Calculated properties

* Mg6Ir2Rh, (0001) thin film, about 8 Å thick (on the ordered crystal's own axes), with Ag for the outermost Mg: DFT-HSE06 average DOS within approximately ±0.2 eV of the Fermi level 0.447 states/eV per atom
* AgIn2AsSe2 (I-4m2, no. 119), (100) face, 6.4 Å film: GAM WF 4.70 eV
* Ca2MgSbBi (Cmc21), neutral Mg vacancy, 30-atom cell, from the pure elements: vdW-DF3-opt2 (remark: doubtful: it includes the strain energy of another functional's geometry) defect formation energy 1.95 eV
* VPt3 (P21/m, no. 11), (100) face, 9.4 Å film: MGGAC average DOS within approximately ±0.2 eV of the Fermi level 0.819 states/eV per atom
* Cu2GeSe3 (P31m, no. 157), neutral V_Ge, 36-atom cell: DFT-r2SCAN average displacement of first-nearest-neighbor atoms away from the defect site -0.118 Å, largest host-atom relaxation distance 0.157 Å
* RuCoNiAl, (100) thin film, about 7 Å thick, with Ir for the outermost Al: DFT-PBEsol WF 5.11 eV
* Na5InO4 (Pmmn, no. 59), (010) face, 15.2 Å film: DFT (LDA) calculated VBM–CBM gap 1.45 eV
* Ti2Ni (I4/mmm, no. 139), (101) face, 14.2 Å film: DFT (LDA) WF 3.38 eV
* ZrTi2Te4 (C2/m): DFT (LDA) (remark: doubtful: it includes the strain energy of another functional's geometry) ΔH_f -0.79 eV per atom
* ordered ZrSnS3.5Se0.5 (Pm, no. 6), nanosheet, 2 layers: rVV10 (remark: doubtful) ionization potential (IP) 6.53 eV
* LiScNiSi (F-43m), neutral Li-on-Si antisite, 32-atom cell: DFT-PBEsol cell spin magnetic moment 1.07 μB, largest local magnetic moment (spin contribution) 0.080 μB
* MgLaAg2 (P63/mmc, no. 194), (10-10) face, 12.5 Å film: DFT-r2SCAN ⟨d_NN⟩ 2.924 Å, distance between the top and bottom atomic planes of the slab 10.95 Å, shortest interatomic contact 2.828 Å
* NiCuZnAl (P4mm, no. 99): DFT-PBEsol (remark: without LO-TO splitting) highest phonon wavenumber at q = 0 (without LO–TO splitting) 320 cm-1
* V6IrAl (Pm-3), Ag substituting for Ir, 1 in 4: MS0 (remark: doubtful: it includes the strain energy of another functional's geometry) substitution energy E_sub 3.19 eV
* Mo2ReSnS8 (Imm2, no. 44): DFT-r2SCAN average DOS within approximately ±0.4 eV of the Fermi level 0.094 states/eV per atom
* Y6PdIn2 (P-62m): MS-B86bl average DOS within approximately ±0.4 eV of the Fermi level 1.351 states/eV per atom
* Cs2Se (Fdd2, no. 43), (010) face, 9.6 Å film: PBEsol+D3(BJ) calculated VBM–CBM gap 1.54 eV
* Sm3AlC (Pm-3m, no. 221): DFT-PBEsol average DOS within approximately ±0.4 eV of the Fermi level 4.289 states/eV per atom, spin polarization around the Fermi energy 75.95 %, largest local magnetic moment (spin contribution) 5.295 μB
* WCoNi2 (I4/mmm, no. 139): DFT-HSE06 mean Fermi velocity ⟨v_F⟩ 4.526 10⁵ m/s
* ordered Hf0.5Ti0.5VO4 (Cmmm, no. 65), (100) face, 9.7 Å film: DFT-HSE06 net spin moment 0.17 μB/atom
* Fe3Ni4 (Immm, no. 71), (001) face, 8.7 Å film: DFT (LDA) (remark: doubtful: it includes the strain energy of another functional's geometry) surface energy γ 3.39 J m-2
* ZrFe10Si2 (C2/m, no. 12), Sn_Si, 1 in 4: HSEsol average DOS within approximately ±0.4 eV of the Fermi level 0.374 states/eV per atom, spin polarization around the Fermi energy -21.76 %, cell spin magnetic moment 51.16 μB, largest local magnetic moment (spin contribution) 3.054 μB
* MgV2P2O10 (C2/m, no. 12), Cr_V, 1 in 6: DFT-r2SCAN cell spin magnetic moment 7 μB, largest local magnetic moment (spin contribution) 1.657 μB
* Ca3IrAl3Si2 (P-62m, no. 189), (10-10) face, 5.9 Å film: r2SCAN+rVV10 surface energy γ 1.37 J m-2
* ScAlN2 (P2/m): r2SCAN+rVV10 calculated largest energy gap near the Fermi level 1.148 eV, calculated gap between the highest occupied and lowest unoccupied levels 1.148 eV
* BaFeRhP2 (I-4m2), (100) surface, 7.7 Å film: DFT-r2SCAN surface energy γ 1.11 J m-2
* Si5C (P2/m, no. 10): DFT-r2SCAN average DOS within approximately ±0.4 eV of the Fermi level 0.082 states/eV per atom
* HfNb2Si2 (P4/mbm, no. 127), (100) face, 6.8 Å film: DFT-PBEsol surface energy γ 2.85 J m-2
* PtNi2CuAl4 (P4mm), (110) surface, 4.1 Å film: DFT-PBEsol average DOS within approximately ±0.2 eV of the Fermi level 0.391 states/eV per atom
* Sr4FeSbO8 (Cmmm, no. 65): B3PW91 (remark: not the ground state) calculated largest energy gap near the Fermi level 3.126 eV, calculated gap between the highest occupied and lowest unoccupied levels 3.126 eV, largest local magnetic moment (spin contribution) 4.153 μB
* K2AgAuZrTe4 (C222, no. 21): DFT-r2SCAN electron effective mass 0.62 m_e
* Pd3CuGa2 (Ibam, no. 72), (010) face, 13.1 Å film: DFT-r2SCAN ⟨d_NN⟩ 2.491 Å, distance between the top and bottom atomic planes of the slab 10.74 Å, shortest interatomic contact 2.464 Å